Calculated properties

compound; space group; system; method; remark; γ_surf [J/m^2]
GaLa₃O₆ (2 2 1); Cmc2₁, No. 36; -; r2SCAN meta-GGA; -; 0.97
Y5As4Te; Immm; (001) surface; r2SCAN+rVV10; -; 0.99
LaAs₂ (1 2 0); P2₁/c, No. 14; -; DFT (PBEsol); -; 0.82
Pb4Bi5Te5; Imm2; (101) surface; r2SCAN+rVV10; -; 0.38
Sr₂₃SiO₂₄ (0 0 1); Cm, No. 8; -; r2SCAN meta-GGA; may be polar; 0.59
Sn₂GeO₆ (1 3 0); Pbcn, No. 60; -; r2SCAN+rVV10; -; 1.65
PtTeO₃ (0 0 1); P2₁/m, No. 11; -; r2SCAN+rVV10; -; 0.39
ReSc₃C₄ (1 1 2); Immm, No. 71; -; r2SCAN meta-GGA; -; 1.81
RuNi₄La (0 1 0); Cmmm, No. 65; -; r2SCAN meta-GGA; -; 1.90
CdMgS₂ (3 3 2); I-42d, No. 122; -; r2SCAN meta-GGA; -; 0.49
Cu₂Li₄AsP (1 1 0); Pmn2₁, No. 31; -; r2SCAN meta-GGA; -; 0.62
H2BPO5; P1; (1-10) surface; r2SCAN+D4; -; 0.78